[DFT-r2SCAN] amorphous indium gallium zinc oxide with an atomic ratio of In:Ga:Zn = 3:1:1, Ga atom (neighbours O at 1.82, 1.83, 1.86 and 1.94 Å; nearest metal In at 2.91 Å; 2.67 Å from the defect) at interstitial H (charge +1; as a hydroxyl; nearest metals Zn at 2.4 Å, In at 2.6 Å, Ga at 2.7 Å, In at 3.1 Å and In at 3.1 Å) (remark: not checked against measurements; a learned potential made the glass; without the cell's charged background, about 0.2 eV higher per unit of positive charge; with the core hole its sign may differ): initial-state Ga 1s core-level binding energy shift relative to the Ga average in the defect-free film = 0.24 eV, defect-induced initial-state shift in the Ga 1s binding energy of the same atom = 0.32 eV
[LAK ΔSCF on r2SCAN geometries] m-HfO2(001) between two TaN(001) contacts, O atom (bonded to 2 Hf at 1.91 to 1.94 Å with an angle of 134°; 3.2 Å into the monoclinic HfO2(001) from the electrode's outer plane) in a stack (remark: atoms' shifts narrowly missed their lab check; one small model of the interface; the stack has a lower, rebuilt form; the shift's zero is unsure by a few tenths of an eV): core-level shift (CLS) of O 1s from its mean binding energy in (001)-oriented monoclinic HfO2 between 3 and 5.5 Å from the metal = -0.72 eV
[DFT-r2SCAN] N_O defect in a-In-Ga-Zn-O with a cation ratio of In:Ga:Zn = 10:1:1, fourfold O site in the pristine host, with Zn at 1.97 Å, In at 2.13 and 2.21 Å, and Ga at 2.15 Å (remark: a learned potential made the glass; not checked against measurements, and a related check on crystals missed; a single hole may be bound too weakly; one site in one model): E_CBM - E(+/0) = 0.32 eV, E_CBM - E(0/-) = -0.15 eV, E(+/0) - E_VBM = 0.77 eV, E(0/-) - E_VBM = 1.25 eV
[DFT-PBEsol] Al–Ti co-doped polar o-phase HfO2 (Pca2_1) with Al on 12.5% and Ti on 6.25% of cation sites, compensated by vacancies on 3.12% of O sites, cell and ions relaxed to zero stress, single Hf26Al4Ti2O62 SQS cell, single-domain state, 1 along the long axis, 3 along P measured from the fluorite phase (remark: not checked against measurements; the polar phase is strongly distorted): piezoelectric stress constant e33 = -2.31 C/m2, piezoelectric stress constant e31 = -2.20 C/m2, piezoelectric stress constant e32 = -1.83 C/m2, piezoelectric stress constant e15 = -0.28 C/m2, piezoelectric stress constant e24 = 0.64 C/m2
[PBEsol ΔSCF on r2SCAN+rVV10 geometries] Al(111) (clean surface), O atom (in ClMoO2; bonded to Mo, and to Al of the surface; one of 2 alike) of the adsorbed product of the step MoO2Cl2 → MoO2Cl* + Cl*, coverage = 0.91/nm2 (remark: its lab check passed, but had no case like this; not fully relaxed in its magnetic state; the product may have lower forms): O 1s core-electron binding energy (CEBE) from EF on a scale anchored to one measured line = 529.98 eV
[r2SCAN-D4//PBE0-D3(BJ)] gas-phase reaction Al(N(CH3)2)2Cp → AlH(N(CH3)2)Cp + CH3NCH2 (remark: not checked against measurements): ΔH_rxn at 298 K = 149.6 kJ/mol
[DFT-PBEsol] Gd,Ta-codoped polar orthorhombic HfO2 (Pca2₁) with 12.5% Gd and 12.5% Ta on the cation sites, cell and ions relaxed to zero stress, single Hf24Gd4Ta4O64 SQS cell, single-domain state, 1 along the long axis, 3 along P measured from the fluorite phase (remark: not checked against measurements): piezoelectric stress constant e33 = -1.58 C/m2, piezoelectric stress constant e31 = -1.81 C/m2, piezoelectric stress constant e32 = -1.49 C/m2, piezoelectric stress constant e15 = -0.26 C/m2, piezoelectric stress constant e24 = 0.77 C/m2
[PBEsol ΔSCF on r2SCAN+rVV10 geometries] amorphous Si3N4 (NH2: 4.3 nm⁻², NH: 4.3 nm⁻²), O atom (in C2F3O2; bonded to C) of reacted CF3COOH (split into C2F3O2 (on Si) and H (on N)), coverage = 0.86/nm2 (remark: its lab check passed, but had no case like this; one small patch, and a learned potential made the glass; the surface is metastable, as it has a lower form; other products may be lower; less sure, as electrons probably drifted into a level that the hole pulls down): BE(O 1s) relative to E_vac of the surface prior to adsorption (single-line experimental calibration) = 537.05 eV
[HISS] Ge_In + H near the interface of amorphous HfO2 on amorphous In2O3, z = 3.1 Å into amorphous In2O3, with z = 0 at interface 1 (remark: one site in one model; shallow levels aren't counted): energetically favored charge state with the Fermi level at the top of the valence band of amorphous In2O3 = 4 e, stable charge state with the Fermi level at the conduction band minimum of a-In2O3 = 2 e
[B3LYP-D4/C-PCM with 12 explicit outer waters] aqueous H2PO4⁻, singlet, protonated at phosphoryl O ×2; ligand, in any protonation state: phosphate: average hydrogen-bond number ⟨NHB⟩ (donor: solute, acceptor: outer waters) = 2, average hydrogen-bond number ⟨NHB⟩ (donor: outer waters, acceptor: solute) = 7
[rev-vdW-DF2] H-capped (001) face of silicon with 2×1 periodicity, band of the symmetric B-H stretch of BH2 bonded to Ge and Si (one mode per cell) at the reacting site after the step BH3(g) + H* → BH2* + H2(g) (at a surface Ge atom next to Si), supercell cross-section 2.4 nm² (remark: the product may have lower forms): mean length of the bonds involved in the stretch = 1.203 Å
[DFT-r2SCAN] Cl substituting for Al at the coincidence interface of Al-terminated θ-CuAl2(001) with Ti(0001), substituting for Al 0.4 Å from the interface plane, towards the Ti, one solute atom per 1.08 nm², matched at 3:15 surface cells, rotated by 15°, Ti strained by 0.1% and -3.6% (remark: not checked against measurements; an idealized interface, with no sites tried inside the Ti; the partner has distorted; the host has moments that may be an artifact; the interface was relaxed in a higher electronic state; the solute relaxes over 1 Å off that site): E_seg relative to a substitutional site in bulk CuAl2 (negative if bound) = -1.45 eV
[optB88-vdW//rev-vdW-DF2] cleavage of adsorbed SiHOCH(CH2N(CH3)2)(CH3) into surface-bound 1-dimethylamino-2-propoxide and SiH fragments on Ni/Si-terminated NiSi(111), dmap: 1-dimethylamino-2-propoxide (remark: not checked against measurements; the surface itself rearranges): reaction energy with each species adsorbed separately = -1.00 eV
[CCSD(T)//PBE0-D3(BJ)] gas-phase reaction AlMe2Br → AlMe2 + Br (remark: not checked against measurements): bond dissociation enthalpy (BDE) at 298 K = 444.1 kJ/mol
[ωB97M-V//ωB97X-D3(BJ)] the gas-phase dissociation Zr(MeCp)2 → Zr(MeCp) + MeCp (remark: not checked against measurements; a ground state's spin is unsure): BDE at 0 K = 4.88 eV
[B2GP-PLYP-D3(BJ)//ωB97X-D3(BJ)] gaseous W(OMe), name: methoxotungsten (remark: not checked against measurements): first VDE of the corresponding monoanion = 1.06 eV